Calculated properties

| Formula | Symmetry | System | Method | Remark | Result |
|---|---|---|---|---|---|
| In3Te2 | R-3m | (11-20) surface, 4.3 Å film | hybrid DFT (HSE06) | - | E_vac − E_VBM 5.0 eV |
| magnesium orthosilicate | P-3m1 | Sb_{Si}, substitution level 1/6 | DFT (r2SCAN) | - | a-axis length 5.963 angstrom; unit-cell edge length c 4.885 angstrom; average distance from the dopant site to its 4 nearest neighbors 1.990 angstrom; volume change per atom 3.074 % |
| MnVCrWO8 | Cmm2 | - | DFT (r2SCAN) | - | spin polarization around the Fermi energy 99.63 %; maximum local spin moment 3.921 μB; alloy formation enthalpy from the Cmmm parent compounds MnCr2WO8 and MnV2WO8 -15.46 meV per atom |
| Rh3Sn4 | R-3m | - | SevenNet-l3i5 (machine-learned potential) | - | formation energy from the elements -0.4 eV atom⁻¹ |
| SrIrRh2Ga4 | R-3m | (10-10) face, 6.1 Å thin film | DFT (PBEsol) | - | density of electronic states g(E) within roughly 0.2 eV on either side of the Fermi level 0.620 states/eV per atom |
| Sc4Rh5In | P4/mmm | (110) face, 6.8 Å thin film | PET-OMAD-S+D3(BJ) (machine-learned potential) | - | surface energy 2.3 J m-2 |
| Nb2NiAl3 | P63/mmc | - | hybrid DFT (HSE06) | - | computed energy gap 0.0 eV |
| MgTiAu4 | P4/mmm | (110) face, 7.2 Å thin film | DFT (r2SCAN) | - | work function Φ 4.4 eV |
| Y2Pt6P | R-3m | (10-11) surface, 14.0 Å film | N12 | - | density of electronic states g(E) within roughly 0.2 eV on either side of the Fermi level 0.383 states/eV per atom |
| Rb2KAt3 | P-3m1 | - | PET-MAD-S 1.6 (machine-learned potential) | - | lowest zone-center optical phonon frequency (negative if imaginary) 27.77 cm^-1 |
| RaCoN3 | C2/m | (010) face, 6.7 Å thin film | DFT (PBEsol) | - | work function Φ 2.6 eV |
| In7P5Sb2 | P1 | Ru_{In} (site 1 of 7), substitution level 1/14 | hybrid DFT (HSE06) | - | computed ε(lowest unoccupied) − ε(highest occupied) 0.000 eV |
| Ga5Al3As8 | P1 | neutral Ga vacancy (site 4 of 5), 32-atom cell, from the pure elements | DFT (PBEsol) | doubtful | defect formation energy 3.2 eV |
| TiTaMoAl | P4mm | (110) face, 6.9 Å thin film | GAM | - | work function Φ 4.6 eV |
| LaYLu2O6 | Pmn2_1 | - | hybrid DFT (HSE06) | - | median optical transition energy 10.49 eV |
| Ni2AuAgSn4 | C2/m | - | BEEF-vdW | doubtful: it includes the strain energy of another functional's geometry | formation energy from the elements -0.1 eV atom⁻¹ |